DFT results

clean Si<sub>0.25</sub>Ge<sub>0.75</sub>(001)(2×1), band of the scissor of PH2 bonded to Si (one mode per cell) at the reacting site after the step PH3(g) → PH2* + H* (at the two atoms of one dimer (bare Si and bare Si)), cell area 2.5 nm²
functional: r2SCAN+rVV10
remark: not checked against measurements; the product may have lower forms
infrared band strength per cell for out-of-plane polarisation: 2.9 km/mol

zinc-blende GaAs, complex formed by a Li interstitial and a Ga-on-As antisite, charge -1, C3v symmetry, local vibrational mode: the 2nd highest of 3, 2-fold degenerate
functional: PBEsol at r2SCAN's lattice
ω<sub>harm</sub> (64-site cell, 1 k-point): 345 cm⁻¹

C_O-H complex near the a-Al<sub>2</sub>O<sub>3</sub>/a-In<sub>3</sub>GaZn<sub>2</sub>O<sub>8</sub> interface, within non-crystalline In<sub>3</sub>GaZn<sub>2</sub>O<sub>8</sub>, 2.3 Å from interface no. 1
functional: HISS
remark: one site in one model; includes a wider rearrangement of the stack; an unsure charge correction; the passivant doesn't stay bonded at the defect; its depth differs with its charge; not checked against measurements
passivation reaction energy referenced to H<sub>2</sub> molecules, with the Fermi level at mid-gap of amorphous In<sub>3</sub>GaZn<sub>2</sub>O<sub>8</sub> (negative = exothermic): -1.95 eV

TaN in No. 189, Br hopping between interstitial positions, kick-out configuration with Br in place of N at the energy minimum, taken at the highest saddle for 3D migration, with 5 Ta and 4 N around Br and host N away from the lattice positions
functional: r2SCAN
Br Bader charge: -0.63 e
QTAIM atomic basin volume of Br: 15.3 Å^3